Computed values

Zr2SiGe in P21/m, (010) surface, 7.7 Å film
functional: rev-vdW-DF2
density of states within about 0.2 eV of the Fermi energy: 0.531 states/eV per atom

lanthanum nickel silicide (LaNi₂Si) in R3̄m, (112̄0) face, film thickness 4.0 Å
functional: DFT (PBEsol)
density of states within about 0.2 eV of the Fermi energy: 0.953 states/eV per atom

rhenium in P6₃/mmc
functional: DFT (PBE)
density of states within about 0.2 eV of the Fermi energy: 0.732 states/eV per atom
average band velocity magnitude at EF: 5.232 10⁵ m/s

strontium palladium bismuth phosphide (SrPd₂BiP) in I4mm, (110) face, film thickness 6.6 Å
functional: DFT (PBEsol)
density of states within about 0.2 eV of the Fermi energy: 0.399 states/eV per atom

intermetallic Mn₃Al(110) surface in Fm3̄m, film thickness 4.0 Å
functional: DFT (LDA)
remark: not the ground state; doubtful: the cells may be in different spin or electronic states, so their differences needn't come from the stated change
density of states within about 0.2 eV of the Fermi energy: 1.176 states/eV per atom
near-EF spin polarization: -2.38 %
maximum local spin moment: 2.279 μ_B

molybdenum ruthenium nitride (MoRuN₂) in Pnnm, (100) face, film thickness 7.4 Å
functional: DFT (PBE)
density of states within about 0.2 eV of the Fermi energy: 0.549 states/eV per atom

intermetallic TaNb₃(110) surface in Fm3̄m, film thickness 4.6 Å
functional: DFT (PBE)
density of states within about 0.2 eV of the Fermi energy: 1.350 states/eV per atom

tin germanide (SnGe) in R3̄m, (0001) face, H-passivated thin film, t = 14.1 Å
functional: rVV10
remark: doubtful
density of states within about 0.2 eV of the Fermi energy: 0.029 states/eV per atom

NbGeSb(100) surface in P4/nmm, film thickness 9.2 Å
functional: PW91
density of states within about 0.2 eV of the Fermi energy: 0.669 states/eV per atom

intermetallic WMo₆ in C2/m
functional: DFT (PBE)
density of states within about 0.2 eV of the Fermi energy: 0.615 states/eV per atom

platinum silicide (Pt₂Si₃) in P6₃/mmc, (0001) face, film thickness 6.1 Å
functional: DFT (PBE)
remark: doubtful
density of states within about 0.2 eV of the Fermi energy: 0.364 states/eV per atom

Hf₄Al₂CN(112̄0) surface in P3̄m1, film thickness 4.8 Å
functional: DFT (PBEsol)
density of states within about 0.2 eV of the Fermi energy: 0.653 states/eV per atom

Hf2TaC3 in P-3m1, (10-10) surface, 5.6 Å film
functional: DFT (r2SCAN)
density of states within about 0.2 eV of the Fermi energy: 0.302 states/eV per atom

TiSi in Cmmm
functional: LDA (VWN)
density of states within about 0.2 eV of the Fermi energy: 0.569 states/eV per atom

intermetallic TaCu(101̄0) surface in R3̄m, film thickness 6.5 Å
functional: DFT (PBE)
density of states within about 0.2 eV of the Fermi energy: 0.720 states/eV per atom

PdTe2 in P-3m1
functional: DFT (PBEsol)
density of states within about 0.2 eV of the Fermi energy: 0.463 states/eV per atom
average band velocity magnitude at EF: 7.116 10⁵ m/s